DFT results

LAK gives TiRhAgSn (F-43m, No. 216) a volume of 17.6 Å³ per atom.
LDA predicts that C28H24N2O4Te4 (P-1, No. 2) has a calculated bandgap of 0.96 eV.
PBEsol predicts that CuAgCdGeSe2Te2 (P1, No. 1) (+2% uniaxial strain along [010]) has a calculated bandgap of 0.00 eV.
PET-OMat-S (machine-learned potential) predicts that Sn3CdS4 (Pm-3m, No. 221) has a G_Hill of 26.96 GPa, a modulus of elasticity (Hill average) of 69.96 GPa, a stiffness matrix element C11 of 127.1 GPa, a stiffness matrix element C12 of 22.93 GPa, a stiffness matrix element C44 of 16.78 GPa and a νH of 0.298.